Calculated properties

Task: estimate the r2SCAN+rVV10 result for the etch step ClF3(g) → ClF (near the surface, with no covalent bond to it) + 2 F (together on the site's own Si), with the surface's Si-Si (the named bond) parted (the first reaction of ClF3 near the Si-Si back bond of (*Si)3SiF) on Si(111) whose top-layer Si atoms each carry one F (cell area 1.15 nm²) (remark: not checked against measurements).
Answer: adsorption energy before reaction (negative if bound) -0.31 eV and ΔE_rxn (separated reactants → product) -4.15 eV